{"compound": "zinc-blende silicon carbide", "system": "interstitial hydrogen atom, q = -1, n_def = 1 × 10²⁰ cm⁻³, no scattering by free carriers", "method": "PBEsol (partly with r²SCAN force constants) + T-matrix and Boltzmann transport", "remark": "the same calculation in r2SCAN missed its lab check on dopants that give free carriers; the defect's scattering is probably a little low; may not be converged in the phonon mesh", "decrease in the lattice contribution to the thermal conductivity at 300 K [%]": 33, "defect-induced thermal resistivity at 300 K [m K/kW]": 1.0}